First-principles data

Compound & System & Functional & Energy relative to the unstrained cell [meV/atom] & Uniaxial stress, positive in tension [GPa] \\
\hline
orthorhombic cesium lead bromide & under uniaxial strain of +1.2% in the [100] direction & r²SCAN & 0.200 & 0.134 \\